At the r²SCAN+rVV10 level, monolayer PbSe (SnS type) (relaxed from a polar initial structure) (remark: not checked against measurements; it has no polar well) shows an armchair lattice parameter aac of 4.364 Å, an a_zigzag of 4.364 Å, a distance between the top and bottom atomic planes of 2.82 Å and an armchair component of the polar cation displacement of -0.001 Å.
At the DFT-HSE06 level, N on As's site next to interstitial H in zinc-blende GaAs (space group F-43m) (net spin 0 μB at charge +1 and 1 μB at charge 0) (remark: such values missed their lab check) shows a reorganization energy in charge state +1, from the optimized geometry of charge state 0 of 0.45 eV, an electron–phonon coupling strength (Huang–Rhys factor) in charge state +1, from the geometry of charge state 0 of 30, an effective vibrational energy ħΩ of the charge +1 state along the +1/0 configuration coordinate of 15 meV, a reorganization energy in charge state 0, from the optimized geometry of charge state +1 of 0.34 eV, an electron–phonon coupling strength (Huang–Rhys factor) in charge state 0, from the geometry of charge state +1 of 21 and an effective vibrational energy ħΩ of the charge 0 state along the +1/0 configuration coordinate of 16 meV.
At the DFT-r2SCAN level, the C-vacancy pair (CO–VO) in polar orthorhombic hafnium(IV) oxide (space group Pca21, no. 29) (charge -2, at a 4-fold site of O, C1 symmetry, atom: the defect's C, with 4 Hf as neighbours) shows an on-site force constant along the stiffest axis (all other atoms fixed) of 27.1 eV/Å², a self-force constant along the middle principal axis with the rest of the lattice frozen of 22.2 eV/Å² and an on-site force constant along the softest direction (all other atoms fixed) of 18.1 eV/Å².
At the harmonic transition-state theory on r²SCAN+rVV10//rev-vdW-DF2 level, the elementary step CH3OH* → CH3* + OH* on Ru(0001) at an F precoverage of 11.8 nm⁻² (1.02 nm² of surface per periodic cell) (remark: the same calculation in rev-vdW-DF2 missed its lab check on clean surfaces' barriers) shows a base-10 logarithm of the forward reaction rate constant in s⁻¹ at 200 °C of -13.2, a base-10 logarithm of the forward reaction rate constant in s⁻¹ at 300 °C of -8.7, a base-10 logarithm of the forward reaction rate constant in s⁻¹ at 400 °C of -5.5, a log10 of the backward rate constant in site⁻¹ s⁻¹ at 300 °C and unit coverages of -0.6 and a log10 of the reactive sticking coefficient at 300 °C, neglecting site blocking by the layer of -13.2.
According to DFT-PBEsol, Sc,H-codoped polar orthorhombic ZrO2 (Pca2₁) with Sc on 6.25% of cation sites and H on 3.12% of anion sites (fully relaxed, single Zr30Sc2O62H2 SQS) (remark: not checked against measurements) has a mean electronic dielectric constant of 5.51.
At the r²SCAN with HSE06 band edges level, Si-site Cd (CdSi) in hafnium(IV) silicate (HfSiO4) (space group I41/amd, no. 141) (remark: may be too deep; the host's gap may be too narrow; the carriers probably lie mostly on the host's atoms) shows a (+2/+1) charge transition level above the VBM of 0.86 eV and a (+2/+1) charge transition level below the CBM of 6.38 eV.
At the RPBE on rescaled r²SCAN geometries level, a free-standing 0.66 nm thick (101) film of Ru2Al3 (space group I4/mmm) (11 atomic layers, both faces Al-terminated and cut 0.58 Å above the next Al layer) (remark: this method missed its lab check on elements' work functions) shows a work function of 3.82 eV.
At the B2GP-PLYP-D3(BJ)//ωB97X-D3(BJ) level, the gas-phase dissociative ionization e⁻ + BH(iPr)2 → B(iPr)2⁺ + H + 2 e⁻ (remark: not checked against measurements) shows a thermochemical threshold at 0 K of 10.00 eV.
According to RPBE on r²SCAN+rVV10 geometries, a short-circuited Ta(111)/wurtzite Al0.86B0.14N(0001)/Ta(111) capacitor (film 8 cation planes thick with zigzag-chain ordering of the minority cation, bcc Ta electrode strained to the film's in-plane lattice, monodomain) (remark: not checked against measurements; an electrode reconstructed; an interface reacted) has an out-of-plane electric field in the film (negative when opposite to the polarization) of -2.0 MV/cm.
According to CCSD(T)//ωB97X-D3(BJ), the gas-phase electron-impact dissociative ionization TiF4(CO) + e⁻ → CO⁺ + TiF4 + 2e⁻ (remark: not checked against measurements) has a thermochemical threshold at 0 K of 14.14 eV.
According to r²SCAN on r²SCAN+rVV10 geometries, reacted SiH2Cl2 (split into ClFH2Si (with F from the slab, with no bond to the surface) and Cl (on Al)) on AlN(10-10), with one F on each top Al and one H on each top N (coverage 1.08 per nm²) (remark: other products may be lower) has a ΔVL on adsorption with respect to the adsorbate-free substrate of -0.69 eV.
At the DFT-PBEsol level, the Cu monomer on a monolayer of Ru strained pseudomorphically to W(110) (remark: the clean slab's structure differs between functionals; the added element's arrangement is assumed) shows an energy change on exchange with a surface atom of 0.808 eV.
At the ωB97M-V/C-PCM//B3LYP-D4 level, water attack on the Si-O bond of SiF2-O in the SiF2O(SiH2O) ring (cluster model for strained SiO2), aided by H3PO4, in aqueous solution (associative attack at 1 molar etchant, with 3 more water molecules included explicitly) (remark: this method missed its lab check; the change with temperature is unreliable; rough, as its top isn't a saddle) shows a log10 of the pseudo-first-order Eyring rate constant per bond in s⁻¹ at 80 °C and 1 mol/L etchant of 7.1 and a log10 of the pseudo-first-order Eyring rate constant per bond in s⁻¹ at 160 °C and 1 mol/L etchant of 6.6.
At the ωB97M-V/SMD//B3LYP-D4 level, the first transition state for Ta–O bond cleavage in TaO(OH)2-OTaO(OH)2 (Ta2O5 cluster model) by H3PO4 in water (3 further explicit waters, etchant at 1 mol/L, a path on which the metal first binds the new group; at this point: Ta-O forms) shows a Wiberg bond order (WBO) of the forming tantalum–oxygen bond of 0.07.
According to r²SCAN with a full core hole, an O atom (neighbours Ga at 1.89 Å (which has 4 O), Ga at 1.91 Å (4 O), Ga at 1.96 Å (5 O); 2.47 Å from the defect) at an O vacancy (charge +2; the missing O was bonded to 3 Ga; nearest metals Ga at 2.2 Å, Ga at 2.2 Å, Ga at 2.8 Å, Ga at 3.3 Å and Zn at 3.4 Å) in amorphous Ga-Zn-O with Ga:Zn = 2:1 (spectral broadening 1 eV, measured ZnO peak used as the energy calibration standard) (remark: such values missed their lab check; a learned potential made the glass; includes a lasting rearrangement of the glass) has an O K-edge absorption onset at a cross section of 0.25 Mb of 532.05 eV, an O K-edge XAS centroid (528–548 eV) of 539.00 eV, an O K-edge XAS peak position (1st of 3 peaks) of 534.6 eV, a photon energy of O K-edge absorption peak 2 of 3 of 537.9 eV and a position of the 3rd of 3 oxygen K-edge X-ray absorption peaks of 541.6 eV.
According to PBEsol on rescaled r²SCAN geometries, a freestanding (100) thin film (t = 2.23 nm) of tantalum(IV) carbide (TaC) (space group Fm-3m, no. 225) (10-atomic-layer-thick film) has a N(EF) of 0.283 states/(eV atom).